DFT results

orthorhombic SrAu10Zn2 (Fmmm) by DFT (r2SCAN) → mean atoms-in-molecules (AIM) charge on Sr 1.50 e, mean atoms-in-molecules (AIM) charge on Au -0.27 e, mean atoms-in-molecules (AIM) charge on Zn 0.61 e
trigonal Y3RuIr2 (P-3m1) by DFT (r2SCAN) → mean atoms-in-molecules (AIM) charge on Y 1.64 e, mean atoms-in-molecules (AIM) charge on Ru -1.24 e, mean atoms-in-molecules (AIM) charge on Ir -1.83 e